First-principles data

4-layer stack of GaS in AbbA CaaC BccB CbbC stacking, stacking written from the bottom layer up, anion sites capitalized by HSE06 on r2SCAN+rVV10 geometries (remark: not checked against measurements) => share of the conduction band minimum on layer 1 from the bottom 10 %, share of the conduction band minimum on layer 2 from the bottom 27 %, share of the conduction band minimum on layer 3 from the bottom 43 %, share of the conduction band minimum on layer 4 from the bottom 20 %